First-principles data

| compound | system | theory | remark | S local vibrational mode (LVM) frequency, lowest of three, host frozen [cm-1] | S vib. freq. (fixed host, 2nd highest of 3 modes) [cm-1] | S vibrational frequency (highest of three modes, frozen lattice) [cm-1] |
|---|---|---|---|---|---|---|
| S incorporated interstitially just under the mixed Al–Ru termination of RuAl(110) | 1.3 S/nm², most stable site at a depth of 2.15–4.3 Å | rev-vdW-DF2 | metastable, as a structure with a displaced host atom lies lower | 397 | 414 | 471 |